DFT results

crystal, method, remark, "ΔE_seg (reference: same defect in bulk CoSi2, negative = segregation favored) [eV]"
diffusion of the Co self-interstitial along the Σ5 (310)[001] symmetric tilt grain boundary in fluorite CoSi2, RPBE, not checked against measurements, -0.27